## m-HfO₂ (space group P21/c) with substitutional Gd at 3.12% and Sc at 3.12% of cation sites plus charge-compensating vacancies at 1.56% of O sites, 0 GPa, Hf₃₀GdScO₆₃ quasirandom supercell, single configuration
LDA results
average clamped static dielectric constant: 17.3
smallest principal static relative permittivity, strain-clamped: 14.4
intermediate principal value of the clamped static dielectric tensor: 17.9
highest principal static k value at fixed strain: 19.6

## the reaction 3 MoBr4(g) + 1/2 Si2Cl6(g) + 15/2 H2(g) → Mo3Si(s) + 12 HBr(g) + 3 HCl(g)
rev-vdW-DF2 results
remark: this method missed its lab check, putting depositions too far uphill
electronic energy change of the reaction, ΔE: 3.40 eV
free energy of reaction, ΔG_r, at 200 °C and a partial pressure of 1 bar for each gas: 0.74 eV
free energy of reaction, ΔG_r, at 300 °C and a partial pressure of 1 bar for each gas: 0.21 eV
free energy of reaction, ΔG_r, at 400 °C and a partial pressure of 1 bar for each gas: -0.29 eV

## CHCO* fragmentation step giving CH* + CO* on an Ni(111) slab
RPBE//rev-vdW-DF2 results
activation energy (E_a) relative to the adsorbed reactant state: 0.24 eV

## m-HfO₂(1̄11) surface with mixed hydroxylation, 2.3 bridging and 2.3 terminal OH per nm², reaction O-Hf(NMe2)3* → O-HfH(NMe2)2* + MeN=CH2 (β-hydride elimination; following O-H* + Hf(NMe2)4 → O-Hf(NMe2)3* + HNMe2; the grafted Hf is bonded to two O of the surface), lateral cell area of 1.31 nm²
RPBE//r2SCAN+rVV10 results
remark: not checked against measurements; the saddle may be that of another motion
barrier height: 2.12 eV
reverse barrier from the adsorbed products: 0.24 eV
energetic span δE, max(E_j − E_i) with state j after state i, desorption included: 2.12 eV

## sinoite (disilicon dinitride oxide), v(Si), charge -1, spin 1/2, about C1 symmetry, nucleus: Si with 1 O at 1.63 Å and 3 N at 1.71 to 1.74 Å, 1.71 Å from the atom with the most spin, the lower in isotropic coupling's size of 2 such
HSE06 results
remark: this charge is never the stable one; the isotropic part lacks core polarization
²⁹Si principal hyperfine coupling constant (smallest in magnitude): 28.6 MHz
²⁹Si principal hyperfine coupling constant (intermediate in magnitude): 31.8 MHz
largest-magnitude principal component of A(²⁹Si): 32.3 MHz

## decomposition of adsorbed CoH(PF₃)₂ to adsorbed CoH(PF₃) and adsorbed PF₃ on Co/Si-terminated CoSi(100)
RPBE//rev-vdW-DF2 results
remark: this method puts whole depositions too far uphill
ΔE_rxn (species adsorbed separately): -0.48 eV

## AlN(0001) with OH and H₂O coadsorbed in a 3:1 ratio and occupying all top-layer Al sites, band of the O-H stretch of hydrogen-bonded OH2 bonded to Al (the 4th highest in wavenumber of 6 such; one mode per cell), A_cell = 1.0 nm²
r2SCAN+rVV10 results
remark: not checked against measurements; the slab has an unscreened polarization field; noisy force constants
infrared intensity I_⊥ (per cell, field perpendicular to the surface plane): 3.0 km/mol

## an isolated pair of neutral Zn and Cd atoms, lowest electronic state found, head-on collision, by centre-of-mass energy
scalar-relativistic MP2 results
remark: not checked against measurements
r_min at 1 eV: 2.236 Å
r_min at 3 eV: 1.957 Å
r_min at 10 eV: 1.652 Å
r_min at 30 eV: 1.387 Å
r_min at 100 eV: 1.113 Å

## reaction Ti(CH3CH(CH3)O)(NH)* → Ti(CH3CH(CH3)OH)N* on N/Ti-terminated TiN(100)
harmonic transition-state theory on rev-vdW-DF2 results
remark: this method missed its lab check on barriers
decadic logarithm of the forward rate coefficient in s⁻¹ at 200 °C: -10.7
decadic logarithm of the forward rate coefficient in s⁻¹ at 300 °C: -6.6
decadic logarithm of the forward rate coefficient in s⁻¹ at 400 °C: -3.7
log10(k_−1/s⁻¹), reverse step, T = 300 °C: 11.2

## one Zn atom filling a single Ni vacancy 4.0 Å beneath the Ni/Si-terminated (111) facet of NiSi, axes chosen so that b < a < c
BEEF-vdW on rescaled rev-vdW-DF2 geometries results
remark: the same calculation in rev-vdW-DF2 missed its lab check on pure metals
substitution energy ΔE_sub (Zn source: solid Zn, Ni sink: bulk ferromagnetic Ni): 2.01 eV

## β-Ga2O3 (C2/m), P on Ga's site, tetrahedral Ga site, charge +2, no free-carrier scattering, 1e20 defects/cm³
PBEsol (partly with r2SCAN force constants) + T-matrix and Boltzmann transport results
remark: the same calculation in r2SCAN missed its lab check on dopants that give free carriers; the defect's scattering is probably a little low
mean phonon-defect scattering rate τ⁻¹ at 1.5 THz from the force-constant perturbation V_K alone: 3.4 ns⁻¹
mean phonon-defect scattering rate τ⁻¹ at 2 THz from the force-constant perturbation V_K alone: 18 ns⁻¹
mean phonon-defect scattering rate τ⁻¹ at 3 THz from the force-constant perturbation V_K alone: 77 ns⁻¹
mean phonon-defect scattering rate τ⁻¹ at 4 THz from the force-constant perturbation V_K alone: 84 ns⁻¹
mean phonon-defect scattering rate τ⁻¹ at 6 THz from the force-constant perturbation V_K alone: 110 ns⁻¹

## gaseous Mo(PhEt)(CO)⁻, doublet, anion of: carbonyl(ethylbenzene)molybdenum
PBE0-D3(BJ)//ωB97X-D3(BJ) results
electronic energy of the quartet relative to the doublet: 0.26 eV

## Ru(cyclo[CH2CHCHCHCHCH])(CO)3 adsorbed on Ru(0001) precovered with 10.1 O per nm², 1.59 nm² cell
optB88-vdW//rev-vdW-DF2 results
remark: the same calculation in rev-vdW-DF2 missed its lab check on clean surfaces
formation energy w.r.t. Ru(s) + CH₄(g) + H₂O(g) + H₂(g): 10.66 eV

## MoF₆* → MoF₅* + F* on the Si-terminated tetragonal MoSi₂(112) surface
r2SCAN+rVV10//rev-vdW-DF2 results
remark: this method puts whole depositions too far uphill
ΔE_rxn (species adsorbed separately): -1.44 eV

## amorphous indium gallium zinc oxide with an atomic ratio of In:Ga:Zn = 2:1:3, O atom (bonded to 2 In, 1 Ga and 1 Zn; to 1 In, 1 Ga and 1 Zn without the defect; 2.69 Å from the defect) at an O vacancy (charge +2; the missing O was bonded to 2 In, 1 Ga and 1 Zn; nearest metals In at 2.2 Å, Ga at 2.3 Å, In at 2.3 Å, Zn at 2.9 Å and Zn at 3.4 Å)
LAK on r2SCAN geometries results
remark: such values missed their lab check; a learned potential made the glass; includes a lasting rearrangement of the glass
¹⁷O C_Q: 1.34 MHz

## gaseous Ir(CO)(NH3), name: ammine(carbonyl)iridium
r2SCAN-D4//ωB97X-D3(BJ) results
remark: not checked against measurements; includes a large, rough spin-orbit shift
EA_v: 0.45 eV
electron affinity (adiabatic): 0.61 eV
vertical detachment energy (VDE) of the anion: 0.62 eV